Calculated properties

1. InGaZnO<sub>4</sub> in P2/m, #10, Si<sub>Ga</sub>-v<sub>In</sub> pair, cation-ordered, 6-fold O-coordinated In site at a mean 2.19 Å, total moment 1 μB (charge +1) and 2 μB (charge 0), metastable at charges +1 and 0: DD-r2SCAN (remark: the same atoms are lower as another defect; may be a broken-symmetry spin state; one charge is never the lowest (negative U); such values missed their lab check) vertical emission energy for recombination of a conduction band electron with the defect in charge state +1 2.55 eV, vertical photoionisation energy for hole release from charge state +1 1.54 eV